Simulation summary

second configuration of the (31-40) grain boundary in ruthenium with carbon substituted at the open site by r²SCAN (our DFT code, on a learned potential's structure) → grain boundary specific resistivity 1.009 fΩ m²
Pb hopping along Si⁰-Ge(for Si²⁺)-O at a rough Si(001)/SiO2 interface (entry 3: Si-Si 2.34 Å, Si-O-Si 128°) at +2.5% strain by PET-MAD (a learned potential) → reaction energy of the hop -1.82 eV
insertion reaction of CF(OH) with the H3Si–SiH3 σ bond by CCSD(T) at the basis limit → ΔE‡_ins 66.84 kJ mol⁻¹, net energy change from reactants to products -162.25 kJ mol⁻¹, ΔEST of the inserting species 242.77 kJ mol⁻¹
silicon atom hopping along the O-Si⁴⁺-O linkage in model E of the amorphous SiO2 network (around site 25, Si-O-Si bond angles of 120° and 124°) at a strain of +1.5% by r²SCAN (CP2K, relaxed, cutoff ry: 1200, force limit: 0.02) → reaction energy of the hop 0.520 eV